{"compound": "Cl adatom on clean Cu(110)", "system": "at an adsorbate coverage of 0.93 per square nanometre", "method": "RPBE", "shortest bond length between an Cl atom of the adsorbate and an Cu atom of the surface [Å]": 2.30}